| Crystal | Symmetry | Case | Functional | Result | measured |
|---|---|---|---|---|---|
| Y4HfN5 | #79 | - | r²SCAN | average volume per atom 13.9 A^3/atom | - |
| Bi3SbTe2 | #164 | - | r2SCAN+rVV10 | average volume per atom 34.3 A^3/atom | - |
| VMoC | P3m1 | neutral C vacancy, C-rich | r²SCAN | energy of formation 2.20 eV | - |
| brownmillerite-type Ca2Al2O5 | - | ion: Pb2+ | r2SCAN with spin-orbit coupling, ΔSCF | Pb²⁺ Stokes shift 1.34 eV | - |
| Pd3Bi (0 0 1) surface | #51 | - | r²SCAN | surface energy 0.95 J m-2 | - |
| Ag2CdGeS4 | #33 | - | an optimally tuned hybrid (PBE-based) | tuned short-range Hartree–Fock exchange fraction 28.7 %; Wannier function spread (tuning orbital) 2.13 Å² | - |
| YB6 (2 1 1) surface | #221 | - | r²SCAN | workfunction 4.42 eV | YB6 (Pm-3m): work function = 2.22 eV (extrapolated to 0 K; increases linearly with temperature, thermionic emission) |
| B1 MgO | - | ion: Ni2+, site: Mg | NEVPT2 | E(³T_2) of Ni²⁺ 1.163 eV; position of the ³A_2(³F) → ³T_1(³F) band of Ni²⁺ 1.98 eV; E(³T_1(P)) of Ni²⁺ 3.51 eV | - |
| Ti5SiSb2 | #140 | - | r2SCAN+rVV10 | K0 135 GPa | - |
| AuSi15C16 | #217 | - | r²SCAN | magnetic moment per atom 0.00 Bohr magnetons per atom | - |
| Ag18RhN6Se5O18 | #1 | - | r²SCAN | formation energy -0.06 eV per atom | - |
| SbTe2 (01-11) surface | #164 | - | r2SCAN+D4 | workfunction 4.76 eV | - |
| LaBiO3 | R3c | - | r²SCAN | maximum longitudinal piezoelectric stress coefficient 2.54 C/m2; maximum longitudinal piezoelectric coefficient d33 84.4 pC/N; highest longitudinal piezoelectric g constant 186.2 mV m/N; maximum shear piezoelectric coefficient 157.1 pC/N; hydrostatic charge constant (dh) 21.7 pC/N; maximum thickness-mode coupling k_t² for longitudinal bulk acoustic waves 31.2 % | - |
| PdSiS3 | #12 | - | r2SCAN+rVV10 | formation energy -0.62 eV per atom | - |
| B2O3 | #167 | - | r²SCAN | G-modulus 18 GPa; elastic modulus (E) 39 GPa | B2O3 (amorphous): Young's modulus = 17.4 GPa (293 K); B2O3 (amorphous, glass): shear modulus = 6.7 GPa (ultrasonic) |
| K2U7O22 | #55 | - | r²SCAN | Li intercalation capacity 13 mAh/g | - |